Simulation summary

HISS+SOC run on SrCu₂Al (C2/m, monoclinic) finished: V/N = 22 A^3/atom
HSE run on CdSnSiO₅ (C2/c, monoclinic), under 16 GPa pressure finished: V/N = 11 A^3/atom